{"compound": "non-crystalline In–Ga–Zn oxide with [In]:[Ga]:[Zn] = 2:1:3", "system": "Zn atom (bonded to 5 O at 2.00 to 2.17 Å), defect-free, melt-quenched sample 6", "method": "r2SCAN with semicore states", "remark": "such values missed their lab check; a learned potential made the glass", "quadrupole coupling C_Q of ⁶⁷Zn [MHz]": 11.9}
{"compound": "amorphous In-Zn mixed oxide with a molar In-to-Zn ratio of 1:2", "system": "Zn atom (bonded to 3 O; to 4 O without the defect; 2.09 Å from the defect) at an O vacancy (charge +2; the missing O was bonded to 4 Zn; nearest metals Zn at 2.0 Å, Zn at 2.1 Å, Zn at 2.3 Å, Zn at 2.5 Å and Zn at 3.5 Å)", "method": "HSE06 on r2SCAN geometries", "remark": "such values missed their lab check; a learned potential made the glass; includes a lasting rearrangement of the glass", "quadrupole coupling C_Q of ⁶⁷Zn [MHz]": 53.7}
{"compound": "amorphous Ga-Zn oxide (Ga:Zn = 1:1)", "system": "Zn atom (bonded to 4 O; 3.81 Å from the defect) at an O vacancy (charge +2; the missing O was bonded to 2 Ga and 1 Zn; nearest metals Zn at 1.5 Å, Ga at 2.1 Å, Ga at 2.9 Å, Zn at 3.1 Å and Ga at 3.3 Å)", "method": "LAK on r2SCAN geometries", "remark": "such values missed their lab check; a learned potential made the glass; includes a lasting rearrangement of the glass", "quadrupole coupling C_Q of ⁶⁷Zn [MHz]": 31.2}
{"compound": "amorphous In-Zn mixed oxide with a molar In-to-Zn ratio of 1:5", "system": "Zn atom (bonded to 4 O; 3.07 Å from the defect) at an O vacancy (charge 0; the missing O was bonded to 1 In and 3 Zn; nearest metals In at 2.1 Å, Zn at 2.2 Å, Zn at 2.5 Å, Zn at 2.7 Å and Zn at 3.1 Å)", "method": "LAK on r2SCAN geometries", "remark": "such values missed their lab check; a learned potential made the glass; it may ionize in a larger cell", "quadrupole coupling C_Q of ⁶⁷Zn [MHz]": 28.7}
{"compound": "non-crystalline In–Ga–Zn oxide with [In]:[Ga]:[Zn] = 10:1:1", "system": "Zn atom (neighbours O at 1.93, 1.97, 2.01 and 2.02 Å; nearest metal In at 3.07 Å; 2.23 Å from the defect) at an O vacancy (charge +2; the missing O was bonded to 2 In and 1 Zn; nearest metals Zn at 2.2 Å, In at 2.3 Å, In at 2.9 Å, Ga at 3.0 Å and In at 3.6 Å)", "method": "LAK on r2SCAN geometries", "remark": "such values missed their lab check; a learned potential made the glass", "quadrupole coupling C_Q of ⁶⁷Zn [MHz]": 27.7, "field-gradient asymmetry η": 0.23}
{"compound": "non-crystalline In–Ga–Zn oxide with [In]:[Ga]:[Zn] = 5:1:6", "system": "Zn atom (bonded to 3 O and 1 H; to 4 O without the defect; 1.74 Å from the defect) at an O vacancy holding two H (charge +2; as one H on metal and a hydroxyl; the missing O was bonded to 4 Zn; nearest metals Zn at 1.9 Å, Zn at 1.9 Å, Zn at 2.0 Å, Zn at 2.0 Å and Ga at 3.6 Å)", "method": "HSE06 on r2SCAN geometries", "remark": "such values missed their lab check; a learned potential made the glass", "quadrupole coupling C_Q of ⁶⁷Zn [MHz]": -21.7}
{"compound": "amorphous In-Ga-Zn oxide (In:Ga:Zn = 3:1:1)", "system": "Zn atom (bonded to 4 O; 2.40 Å from the defect) at interstitial H (charge +1; as a hydroxyl; nearest metals Zn at 2.4 Å, In at 2.6 Å, In at 2.7 Å, In at 2.8 Å and In at 3.4 Å)", "method": "LAK on r2SCAN geometries", "remark": "such values missed their lab check; a learned potential made the glass; the sign means little, as η is near 1", "quadrupole coupling C_Q of ⁶⁷Zn [MHz]": -13.2}
{"compound": "amorphous Ga-Zn mixed oxide with a molar Ga-to-Zn ratio of 1:2", "system": "Zn atom (bonded to 4 O; 1.92 Å from the defect) at an O vacancy (charge +2; the missing O was bonded to 4 Zn; nearest metals Zn at 1.9 Å, Zn at 2.1 Å, Zn at 2.4 Å, Zn at 3.0 Å and Zn at 3.3 Å)", "method": "HSE06 on r2SCAN geometries", "remark": "such values missed their lab check; a learned potential made the glass", "quadrupole coupling C_Q of ⁶⁷Zn [MHz]": 29.9}
{"compound": "amorphous In-Zn oxide (In:Zn = 2:1)", "system": "Zn atom (bonded to 5 O; 3.78 Å from the defect) at interstitial H (charge +1; as a hydroxyl; nearest metals Zn at 2.3 Å, Zn at 2.4 Å, In at 2.7 Å, Zn at 2.9 Å and In at 2.9 Å)", "method": "HSE06 on r2SCAN geometries", "remark": "such values missed their lab check; a learned potential made the glass", "quadrupole coupling C_Q of ⁶⁷Zn [MHz]": -19.0}
{"compound": "non-crystalline In–Ga–Zn oxide with [In]:[Ga]:[Zn] = 1:4:1", "system": "Zn atom (bonded to 5 O; 3.73 Å from the defect) at an O vacancy (charge +2; the missing O was bonded to 1 In, 1 Ga and 1 Zn; nearest metals Ga at 2.4 Å, Zn at 2.6 Å, In at 2.6 Å, Ga at 2.8 Å and Ga at 2.9 Å)", "method": "r²SCAN", "remark": "such values missed their lab check; a learned potential made the glass", "quadrupole coupling C_Q of ⁶⁷Zn [MHz]": -22.2, "field-gradient asymmetry η": 0.40}
{"compound": "amorphous Ga-Zn oxide (Ga:Zn = 1:5)", "system": "Zn atom (bonded to 4 O; 2.46 Å from the defect) at interstitial H (charge +1; as a hydroxyl; nearest metals Zn at 2.3 Å, Zn at 2.3 Å, Zn at 2.5 Å, Zn at 2.6 Å and Zn at 2.6 Å)", "method": "r²SCAN", "remark": "such values missed their lab check; a learned potential made the glass; the sign means little, as η is near 1", "quadrupole coupling C_Q of ⁶⁷Zn [MHz]": -20.5, "field-gradient asymmetry η": 0.95}
{"compound": "non-crystalline In–Ga–Zn oxide with [In]:[Ga]:[Zn] = 1:1:4", "system": "Zn atom (bonded to 4 O; 3.38 Å from the defect) at an O vacancy holding one H (charge -1; as H on metal; the missing O was bonded to 1 Ga and 2 Zn; nearest metals Zn at 1.4 Å, Ga at 1.8 Å, Zn at 2.0 Å, Zn at 3.4 Å and In at 3.6 Å)", "method": "HSE06 on r2SCAN geometries", "remark": "such values missed their lab check; a learned potential made the glass; it may ionize in a larger cell; metals trap two of the electrons, and in HSE06 such forms are almost never as stable as charge +1; the sign means little, as η is near 1", "quadrupole coupling C_Q of ⁶⁷Zn [MHz]": -15.0}
{"compound": "non-crystalline In–Ga–Zn oxide with [In]:[Ga]:[Zn] = 2:1:2", "system": "Zn atom (neighbours O at 1.98, 2.00 and 2.00 Å; H at 1.65 Å; nearest metal In at 2.94 Å; 1.65 Å from the defect) at interstitial H (charge -1; as H on metal; nearest metals Zn at 1.7 Å, Ga at 2.0 Å, Zn at 2.0 Å, Ga at 3.1 Å and Zn at 3.2 Å)", "method": "HSE06 on r2SCAN geometries", "remark": "such values missed their lab check; a learned potential made the glass; usually not the lowest form at this charge", "quadrupole coupling C_Q of ⁶⁷Zn [MHz]": -15.6, "field-gradient asymmetry η": 0.64}
{"compound": "amorphous In-Zn mixed oxide with a molar In-to-Zn ratio of 1:3", "system": "Zn atom (bonded to 4 O; 3.52 Å from the defect) (the higher in coupling of 2 such) at interstitial H (charge -1; as a hydroxyl; nearest metals Zn at 2.2 Å, Zn at 2.4 Å, Zn at 2.5 Å, Zn at 2.5 Å and Zn at 2.6 Å)", "method": "r²SCAN", "remark": "such values missed their lab check; a learned potential made the glass; it may ionize in a larger cell; metals trap two of the electrons, and in HSE06 such forms are almost never as stable as charge +1", "quadrupole coupling C_Q of ⁶⁷Zn [MHz]": 15.6, "field-gradient asymmetry η": 0.41}
{"compound": "non-crystalline In–Ga–Zn oxide with [In]:[Ga]:[Zn] = 3:2:1", "system": "Zn atom (bonded to 4 O; 3.59 Å from the defect) at interstitial H (charge -1; as H on metal; nearest metals Ga at 1.6 Å, In at 2.3 Å, Zn at 2.7 Å, In at 2.8 Å and In at 3.3 Å)", "method": "HSE06 on r2SCAN geometries", "remark": "such values missed their lab check; a learned potential made the glass; usually not the lowest form at this charge", "quadrupole coupling C_Q of ⁶⁷Zn [MHz]": 28.2}
{"compound": "amorphous Ga-Zn mixed oxide with a molar Ga-to-Zn ratio of 2:1", "system": "Zn atom (bonded to 4 O; 3.58 Å from the defect) at an O vacancy (charge +2; the missing O was bonded to 3 Ga; nearest metals Ga at 2.5 Å, Ga at 3.3 Å, Zn at 3.3 Å, Zn at 3.4 Å and Ga at 3.5 Å)", "method": "r²SCAN", "remark": "such values missed their lab check; a learned potential made the glass; includes a lasting rearrangement of the glass", "quadrupole coupling C_Q of ⁶⁷Zn [MHz]": -21.7, "field-gradient asymmetry η": 0.70}
{"compound": "non-crystalline In–Ga–Zn oxide with [In]:[Ga]:[Zn] = 2:3:1", "system": "Zn atom (bonded to 4 O; to 5 O without the defect; 2.75 Å from the defect) at interstitial H (charge +1; as a hydroxyl; nearest metals Ga at 2.5 Å, Ga at 2.6 Å, Ga at 2.6 Å, Zn at 2.7 Å and In at 2.8 Å)", "method": "LAK on r2SCAN geometries", "remark": "such values missed their lab check; a learned potential made the glass", "quadrupole coupling C_Q of ⁶⁷Zn [MHz]": 21.4}
{"compound": "non-crystalline In–Ga–Zn oxide with [In]:[Ga]:[Zn] = 1:2:1", "system": "Zn atom (bonded to 4 O; 2.89 Å from the defect) at an O vacancy (charge 0; the missing O was bonded to 1 In and 2 Ga; nearest metals Ga at 1.5 Å, Ga at 1.6 Å, In at 2.3 Å, Zn at 2.9 Å and Zn at 2.9 Å)", "method": "LAK on r2SCAN geometries", "remark": "such values missed their lab check; a learned potential made the glass", "quadrupole coupling C_Q of ⁶⁷Zn [MHz]": 17.2}
{"compound": "non-crystalline In–Ga–Zn oxide with [In]:[Ga]:[Zn] = 1:1:2", "system": "Zn atom (bonded to 4 O; 3.24 Å from the defect) at an O vacancy with one H 2.1 Å away (charge -1; as H on metal; the missing O was bonded to 2 Ga and 1 Zn; the metals nearest to the vacant site are Ga at 1.4 Å, Ga at 1.4 Å, Zn at 2.1 Å, In at 3.1 Å and Zn at 3.1 Å)", "method": "HSE06 on r2SCAN geometries", "remark": "such values missed their lab check; a learned potential made the glass; metals trap two of the electrons, and in HSE06 such forms are almost never as stable as charge +1", "quadrupole coupling C_Q of ⁶⁷Zn [MHz]": -17.2}
{"compound": "amorphous InGaZnO4 of low density (5.53 g/cm³)", "system": "Zn atom (bonded to 4 O; to 5 O without the defect; 3.13 Å from the defect) at an O vacancy holding one H (charge -1; as H on metal; the missing O was bonded to 3 In and 1 Zn; nearest metals Zn at 2.1 Å, In at 2.3 Å, In at 2.5 Å, In at 2.5 Å and In at 2.8 Å)", "method": "LAK on r2SCAN geometries", "remark": "such values missed their lab check; a learned potential made the glass; it may ionize in a larger cell; metals trap two of the electrons, and in HSE06 such forms are almost never as stable as charge +1", "quadrupole coupling C_Q of ⁶⁷Zn [MHz]": -16.8}
{"compound": "amorphous In-Zn oxide (In:Zn = 1:1)", "system": "Zn atom (bonded to 4 O at 1.95 to 1.99 Å), defect-free, quenched sample 5", "method": "LAK on r2SCAN geometries", "remark": "such values missed their lab check; a learned potential made the glass", "quadrupole coupling C_Q of ⁶⁷Zn [MHz]": 12.6}
{"compound": "amorphous In-Zn mixed oxide with a molar In-to-Zn ratio of 5:1", "system": "Zn atom (bonded to 5 O; 3.16 Å from the defect) at an O vacancy holding one H (charge +1; as H on metal; the missing O was bonded to 2 In and 1 Zn; nearest metals Zn at 1.9 Å, In at 2.2 Å, In at 2.5 Å, Zn at 3.2 Å and In at 3.2 Å)", "method": "HSE06 on r2SCAN geometries", "remark": "such values missed their lab check; a learned potential made the glass", "quadrupole coupling C_Q of ⁶⁷Zn [MHz]": -12.8}